## clean Si(001)-(2×1) with a top layer of Ge, neutral Sb atom on Si's site, in-plane supercell area 2.36 nm²
HSE06-D3(BJ)//r2SCAN+rVV10 results
remark: r2SCAN+rVV10 missed its lab check; its electronic state is in doubt; may include the trapping of the dopant's carrier
segregation energy from the ninth to the second atomic layer, negative if favourable: -0.63 eV
E$_{seg}$(9→3), inter-row site, negative = favourable: -0.33 eV
segregation energy from the ninth to the third atomic layer (under a dimer row), negative if favourable: -0.13 eV
energy of the atom in the fourth layer between the dimer rows relative to the ninth layer: -0.32 eV
segregation energy from layer 9 to layer 4 (beneath a dimer row), negative if favorable: -0.21 eV
segregation energy from layer 9 to layer 6, negative if favorable: -0.14 eV

## reaction Ru(C6H6)(chd)* → Ru(cyclo[CCHCHCHCHCH])(chd)* + H* on Ru(0001) precovered with 5.0 O per nm², 1.59 nm² cell, chd: 1,3-cyclohexadiene
harmonic transition-state theory on RPBE//rev-vdW-DF2 results
remark: any barrier to entering the layer is left out; may be too fast, as any rise to the separated fragments isn't counted
log10 of the unblocked reaction probability per gas-surface encounter at 300 °C (no blocking by the layer): -12.1

## polar orthorhombic (Pca21) ZrO2 with Gd on 6.25% of the cation sites, Si on 3.12% of the cation sites and compensating vacancies on 1.56% of the O sites, stress-free, one quasi-random Zr29Gd2SiO63 cell, single domain, axis 1 the long one and 3 along the polarization as counted from fluorite
r2SCAN+rVV10 results
remark: functionals disagree widely
clamped-ion piezoelectric stress constant e33: 0.59 C/m2
ionic contribution to the piezoelectric coefficient e33: -1.38 C/m2

## a-Ru$_{72}$B$_{28}$, non-spin-polarized DFT
r2SCAN results
remark: a learned potential made the glass
mean B Bader charge: -0.12 e
mean Ru Bader charge: 0.05 e